Nb2O2Cl3F in C2
functional: r2SCAN+rVV10
D_calc: 3.76 g/cm3
energy above the convex hull of competing phases: 29 meV per atom
energy of cohesion: 5.37 eV per atom